Computed values

## TaSi2–F-terminated diamond(001) interface
r²SCAN results
interface energy: -2.03 J/m²

## YScO3 (space group P63cm), neutral Y vacancy, site 4b at 1/3 2/3 0.04, Y-rich
r²SCAN results
remark: ends as another defect, in which one Sc atom has moved into the empty site
change of net moment: 1 μB

## tantalum palladium telluride Ta3Pd3Te14 (space group #11)
r2SCAN+rVV10 results
energy above hull: 4 meV/atom

## Pt-Ni-Al compound Pt2NiAl (space group #139)
r²SCAN results
field gradient Vzz (Pt): 15.2 ×10²¹ V/m²
field gradient's asymmetry (Pt): 0.06

## lanthanum iridium arsenide LaIrAs2 (space group #63), 193Ir Mössbauer spectrum
r²SCAN results
quadrupole splitting (Ir): -1.90 mm/s
field gradient Vzz (Ir): -11.4 ×10²¹ V/m²
field gradient's asymmetry (Ir): 0.71

## P-6m2 WN(10-10) on Cmcm Pd3S(001)
r2SCAN+rVV10 results
work of separation: 1.55 J/m²

## calcium nickel germanide Ca3Ni6Ge2 (space group #229)
r²SCAN results
states at Fermi level: 0.57 per eV per atom
unenhanced Sommerfeld coefficient: 14.7 mJ/(mol K²)

## Ti-Pt-Zn compound Ti11Pt4Zn9 (space group #65)
r²SCAN results
field gradient Vzz (Pt): 21.2 ×10²¹ V/m²
field gradient's asymmetry (Pt): 0.56